Computed values

According to SCAN+rVV10, monoclinic Mg<sub>2</sub>Ni<sub>10</sub>As<sub>3</sub>P (space group C2) (biaxially strained by +3% in the (010) plane, cell otherwise fixed) has a DOS near E<sub>F</sub> (about ±0.4 eV) of 0.628 states/eV per atom.
According to DFT (PBEsol), monoclinic CuAsSe<sub>4</sub> (space group C2/c) has a DOS near E<sub>F</sub> (about ±0.4 eV) of 0.272 states/eV per atom and a relative energy E<sub>rel</sub> (reference: C2/m structure) of 95.70 meV atom⁻¹.
According to DFT (r2SCAN), tetragonal MgIr<sub>2</sub>O<sub>6</sub> (space group P4<sub>2</sub>/mnm) has a DOS near E<sub>F</sub> (about ±0.4 eV) of 0.487 states/eV per atom.
According to MS0, tetragonal Hf<sub>8</sub>Ru<sub>3</sub>Pd (space group P4/mmm) has a DOS near E<sub>F</sub> (about ±0.4 eV) of 0.836 states/eV per atom.
According to DFT (LDA), orthorhombic In<sub>3</sub>Al<sub>3</sub>PSb<sub>5</sub> (space group Pmm2) has a DOS near E<sub>F</sub> (about ±0.4 eV) of 0.402 states/eV per atom.
According to DFT (PBEsol), rhombohedral PdNi<sub>5</sub>Te<sub>6</sub>Se<sub>2</sub> (space group R3m) (under an applied pressure of 0.5 GPa) has a DOS near E<sub>F</sub> (about ±0.4 eV) of 0.596 states/eV per atom.
According to GAM, monoclinic MgZrGa<sub>6</sub> (space group C2/m) (P4/mmm-ordered) has a DOS near E<sub>F</sub> (about ±0.4 eV) of 0.395 states/eV per atom.
According to DFT (PBEsol), orthorhombic URe<sub>2</sub> ((001) biaxial strain, ε = +3%) has a DOS near E<sub>F</sub> (about ±0.4 eV) of 1.704 states/eV per atom, a strain-induced change in total energy of 30.77 meV atom⁻¹ and a mean biaxial stress (tension positive) of 9.107 GPa.
At the DFT (r2SCAN) level, rhombohedral Cr<sub>3</sub>Mo<sub>3</sub>Si<sub>2</sub> (space group R-3) (under an applied pressure of 2.5 GPa) shows a DOS near E<sub>F</sub> (about ±0.4 eV) of 0.584 states/eV per atom.
At the hybrid DFT (HSE06) level, cubic TiAg (space group Fd-3m) shows a DOS near E<sub>F</sub> (about ±0.4 eV) of 0.584 states/eV per atom, a near-E<sub>F</sub> spin polarization of 25.79 % and a highest spin magnetic moment among all atomic sites of 1.615 μB.
At the DFT (PBEsol) level, monoclinic YIrAgAl<sub>5</sub> (space group C2/m) shows a DOS near E<sub>F</sub> (about ±0.4 eV) of 0.344 states/eV per atom.
At the DFT (r2SCAN) level, Cd2Si2PAs3 (space group Cm) (P1 order with 50% unlike pairs) shows a DOS near E<sub>F</sub> (about ±0.4 eV) of 0.101 states/eV per atom and a ΔE vs. C2 order of 97.96 meV atom⁻¹.
According to DFT (PBEsol), HfZr3STe7 (space group P3m1) has a DOS near E<sub>F</sub> (about ±0.4 eV) of 0.321 states/eV per atom.
At the SCAN+rVV10 level, trigonal TaW<sub>3</sub>SSe<sub>7</sub> (space group P3m1) (uniaxial strain ε = -0.5% along [11-20]) shows a DOS near E<sub>F</sub> (about ±0.4 eV) of 0.201 states/eV per atom.
At the HISS level, orthorhombic Ti<sub>3</sub>TaCo<sub>4</sub>Ga<sub>4</sub> (space group Pmm2) shows a DOS near E<sub>F</sub> (about ±0.4 eV) of 0.311 states/eV per atom, a near-E<sub>F</sub> spin polarization of 16.05 % and a highest spin magnetic moment among all atomic sites of 2.062 μB.
At the DFT (r2SCAN) level, monoclinic RuInSe<sub>4</sub> (space group P2<sub>1</sub>/c) shows a DOS near E<sub>F</sub> (about ±0.4 eV) of 0.396 states/eV per atom.
At the r2SCAN+rVV10 level, monoclinic WNb<sub>3</sub>S<sub>7</sub>Te (space group Pm) (under an applied pressure of 3 GPa) shows a DOS near E<sub>F</sub> (about ±0.4 eV) of 0.547 states/eV per atom.
According to DFT (LDA), MgSnS2 (space group Pmmm) has a DOS near E<sub>F</sub> (about ±0.4 eV) of 0.070 states/eV per atom.
At the DFT (r2SCAN) level, trigonal CoAuPd<sub>4</sub>Sn<sub>6</sub> (space group P-3m1) shows a DOS near E<sub>F</sub> (about ±0.4 eV) of 0.458 states/eV per atom.
At the rVV10 level, TiVSn2S8 (space group P-3m1) (-3.6% biaxial strain in the (0001) plane) shows a DOS near E<sub>F</sub> (about ±0.4 eV) of 0.274 states/eV per atom, a near-E<sub>F</sub> spin polarization of 51.19 %, a highest spin magnetic moment among all atomic sites of 1.063 μB, a strain-induced change in total energy of 27.39 meV atom⁻¹ and a mean biaxial stress (tension positive) of -6.131 GPa.
According to DFT (PBEsol), triclinic Fe<sub>9</sub>Al<sub>8</sub>In<sub>4</sub> (space group P1) has a DOS near E<sub>F</sub> (about ±0.4 eV) of 0.620 states/eV per atom, a near-E<sub>F</sub> spin polarization of -36.34 % and a highest spin magnetic moment among all atomic sites of 2.112 μB.
At the WC level, hexagonal MgNi<sub>2</sub>Te<sub>3</sub> (space group P6<sub>3</sub>22) ((0001) biaxial strain, ε = -1.6%) shows a DOS near E<sub>F</sub> (about ±0.4 eV) of 0.642 states/eV per atom.
According to DFT (LDA), tetragonal Mn<sub>2</sub>PdAl<sub>3</sub> (space group P4/mmm) (spin-polarized, FM) has a DOS near E<sub>F</sub> (about ±0.4 eV) of 0.548 states/eV per atom, a near-E<sub>F</sub> spin polarization of -44.96 % and a highest spin magnetic moment among all atomic sites of 1.965 μB.
At the HSEsol level, Hf2Te (space group C2/m) (+1% biaxial strain in the (001) plane) shows a DOS near E<sub>F</sub> (about ±0.4 eV) of 0.498 states/eV per atom.